Calculated properties

polar Pca2₁ ZrO2 with cation-site fractions of 6.25% Ga and 6.25% Ta, stress-free, one quasi-random Zr28Ga2Ta2O64 cell by DFT (LDA) (remark: not checked against measurements) → average high-frequency dielectric constant ε_∞ 5.51
gas-phase reaction HfCpCl3 + HOSiH2OSiH2OH → Hf(OSiH2OSiH2OH)CpCl2 + HCl, second reactant: a molecular model of a pair of neighbouring silanols; surface modeled: silica by ωB97X-D3(BJ) → length of the newly formed Hf–O bond in the first product 1.93 Å, Mayer bond order of the first product's new hafnium–oxygen bond 1.03, Hirshfeld partial charge on the Hf atom of the first product 0.64 e, newly formed H–Cl bond distance in product 2 1.28 Å, BO_Mayer(H–Cl) of the new bond in product 2 0.99
bare Ru(0001), reaction Ru(tmm)(CO)3 → Ru(tmm)(CO)2* + CO* (Ru(tmm)(CO)3 = tricarbonyl(trimethylenemethane)ruthenium) at a full inhibitor layer of acetylacetone (enol) (bound by Hacac → C5H7O2* + ½ H2; 2.5 per nm²), less one molecule per cell,, 1.57 nm² cell, gas at 10 Pa by transition-state theory on rev-vdW-DF2//r2SCAN+rVV10 (remark: not checked against measurements; from a constrained structure, not a true saddle; the top may be a constrained point on the way into the layer; with estimated vibrations) → log10 of the rate constant from the adsorbed state in s⁻¹ at 250 °C 5.3
bare GaN(10-10), surface N atom (bonded to H and 3 Ga; level with the adsorbate-free surface's top heavy atom) beside reacted EtOH (split into C2H5O (on Ga) and H (on N)), coverage 1.01 per nm² by r2SCAN+rVV10 (remark: other products may be lower) → N–H bond length 1.02 Å, minimum bond distance r_min(N–Ga) 1.93 Å, length of the longest nitrogen–gallium bond 1.96 Å
second transition state in the aqueous cleavage of the Si-H bond of Si(SiH3)3-H (a cluster model of silicon) by OH⁻, 3 further explicit waters, etchant at 1 mol/L, associative path; at this point: Si-H breaks and H transfer by B3LYP-D4/C-PCM → Si(central)–H(leaving) bond length 2.147 Å, unsigned wavenumber of the imaginary mode 489 cm-1
gaseous W(O)Me2⁻, doublet, anion of: dimethyloxotungsten by ωB97X-D3(BJ) → charge on the W atom from Hirshfeld population analysis (HPA) 0.11 e, charge on the O atom from Hirshfeld population analysis (HPA) -0.45 e, stockholder (Hirshfeld) charge on each methyl ligand -0.33 e, Hirshfeld spin density on W 0.94, Hirshfeld spin density on O -0.02, Hirshfeld spin population on each methyl ligand 0.04
the aqueous cleavage of the Si-N bond of Si(NH2)2F-NHSiH3 (a cluster model of silicon nitride) by NH2O⁻, 3 further explicit waters, etchant at 1 mol/L, associative path by ωB97M-V/SMD//B3LYP-D4 (remark: this method missed its lab check; in ωB97M-V/SMD it lies below a neighboring minimum, so is no barrier from that side; the vibrations don't confirm a saddle) → Gibbs free energy of the fifth transition state (Si–N bond cleavage) relative to the separated reactants at 25 °C 26.8 kJ/mol
reaction Rh(acac)(CO)2* + H* → Rh(CO)2* + Hacac* on Rh(211), Hacac: acetylacetone (enol), acac: acetylacetonate by harmonic transition-state theory on rev-vdW-DF2 (remark: this method missed its lab check on barriers) → lg(k_f/s⁻¹) at 200 °C, site-normalised, unit coverages 4.8, lg(k_f/s⁻¹) at 300 °C, site-normalised, unit coverages 6.3, lg(k_f/s⁻¹) at 400 °C, site-normalised, unit coverages 7.3, log10 of the reverse rate constant in s⁻¹ at 300 °C, per site at unit coverages 7.7
C in place of N at the 180° domain wall on (10-10) in wurtzite AlN, the zigzag inversion boundary IDB*, charge -1, one defect per 185 Å² of wall, wall moving held flat by PBEsol on r2SCAN+rVV10 geometries (remark: not checked against measurements) → domain-wall motion barrier without the defect, for the same wall area 5.594 eV
elementary step NHNH* + * → NHN* + H* on Pt(111) by RPBE//rev-vdW-DF2 (remark: not checked against measurements) → reaction energy with each species adsorbed separately -0.33 eV
N in place of O with additional F near the interface of amorphous SiO2 atop amorphous InGaZnO4 in model 2, 6.4 Å into the amorphous InGaZnO4 from interface 1 by DFT-HSE06 (remark: one site in one model; a metastable level; the glass itself may hold the carrier; includes a wider rearrangement of the stack; this method missed its lab check) → thermodynamic transition level ε(+1/0) relative to the valence band maximum of amorphous InGaZnO4 2.01 eV
a-In-Zn-O (cation ratio In:Zn = 1:5), O atom (bonded to 2 In and 2 Zn; 2.43 Å from the defect) at an O vacancy (charge +2; the missing O was bonded to 3 In; nearest metals In at 2.1 Å, In at 2.3 Å, In at 2.9 Å, Zn at 2.9 Å and Zn at 3.1 Å) by DFT-r2SCAN (remark: not checked against measurements; a learned potential made the glass; includes a lasting rearrangement of the glass; without the cell's charged background, about 0.2 eV higher per unit of positive charge; with the core hole its sign may differ) → O 1s binding energy shift in the initial-state approximation, relative to the O mean in the pristine film -0.12 eV, defect-induced initial-state shift in the O 1s binding energy of the same atom -0.02 eV
polar orthorhombic (Pca21) ZrO2 with Sc on 6.25% of the cation sites and compensating vacancies on 1.56% of the O sites, stress-free, one quasi-random Zr30Sc2O63 cell, uniform polarization reversal with the polar and spacer layers swapping roles by DFT-PBEsol (remark: the same calculation in r2SCAN+rVV10 missed its lab check; real films switch at far lower fields) → intrinsic coercive field from max. dE/dP along the path, forward switching 8.5 MV/cm, intrinsic switching field from the maximum slope of the energy path, backward 7.1 MV/cm
β-Si3N4(0001) surface terminated with 6.0 OH nm⁻² and 6.0 NH nm⁻², reaction O-[C4H12NSi]* + Hf(NMe2)4 → O-Hf(NMe2)3* + [C4H12NSi]NMe2 (Hf(NMe2)4 = tetrakis(dimethylamido)hafnium) at a full inhibitor layer of bis(dimethylamino)dimethylsilane (bound by SiMe2(NMe2)2 + H* → SiC4H12N* + C2H7N; 2.0 per nm²), less one molecule per cell,, 1.50 nm² cell, gas at 10 Pa by transition-state theory on optB88-vdW//r2SCAN+rVV10 (remark: not checked against measurements; a structure isn't fully relaxed; an upper limit; from a constrained structure, not a true saddle; the slab has a lower form; the true top may be higher; with estimated vibrations) → log10 of the rate constant from the adsorbed state in s⁻¹ at 250 °C -8.6
amorphous InGaZnO4, O atom (neighbours Zn at 1.95 Å (which has 5 O), Zn at 2.00 Å (4 O), In at 2.05 Å (6 O); 3.69 Å from the defect) at an O vacancy holding one H (charge -1; as H on metal; the missing O was bonded to 1 In and 2 Zn; nearest metals Zn at 1.9 Å, In at 2.2 Å, Zn at 2.4 Å, Ga at 3.0 Å and Zn at 3.5 Å) by LAK on r2SCAN geometries (remark: such values missed their lab check; a learned potential made the glass; metals trap two of the electrons, and in HSE06 such forms are almost never as stable as charge +1) → ¹⁷O quadrupole coupling C_Q (eQV_zz/h) 4.16 MHz, η (EFG) 0.50
H atom elimination from AlH(SH) upon gas-phase electron capture to leave the Al(SH)⁻ anion by ωB97M-V//ωB97X-D3(BJ) (remark: not checked against measurements) → thermochemical threshold at 0 K 1.47 eV